Computed values

We ran r2SCAN meta-GGA on C on O's site near the interface of amorphous SiO2 on amorphous InGaZnO4 (2.2 Å into the amorphous InGaZnO4 from interface 2) (remark: one site in one model; one charge is only metastable; includes a wider rearrangement of the stack; an unsure charge correction; the same calculation in HSE06 missed its lab check) and found that its E_t − E_v (+4/+3), a-InGaZnO4 is 2.96 eV.